KNiAsO4 (R-3) by r2SCAN+U → MFP above which phonons contribute half of κL at 300 K from the Boltzmann transport equation with r²SCAN+U 59.8 nm, four-phonon scattering fraction for heat-carrying modes at 300 K from the Boltzmann transport equation with r2SCAN+U 8.5 %
MnTaO4 (P-1) by r2SCAN+U → MFP above which phonons contribute half of κL at 300 K from the Boltzmann transport equation with r²SCAN+U 49.7 nm, four-phonon scattering fraction for heat-carrying modes at 300 K from the Boltzmann transport equation with r2SCAN+U 4.1 %